Simulation summary

1. SiI(CH$_3$)$_3$ on Mo(110): rev-vdW-DF2 shortest I–Mo bond length between adsorbate and surface 2.89 angstrom, longest C–Si bond in the adsorbed species 1.87 angstrom, Si-I bond length of the adsorbed species 2.63 angstrom
2. SiI$_3$OH adspecies on the Si termination of Mo$_5$Si$_3$(110): rev-vdW-DF2 shortest I–Mo bond length between adsorbate and surface 2.82 angstrom, O-H bond length of the adsorbed species 0.99 angstrom, O-Si bond length of the adsorbed species 1.62 angstrom, longest Si–I bond in the adsorbed species 2.65 angstrom